{"formula": "Y2FeGa6", "case": "(111) film, about 15 Å thick (on the ordered crystal's own axes), with Zn for the outermost Ga", "xc": "SOGGA", "work function [eV]": 3.64}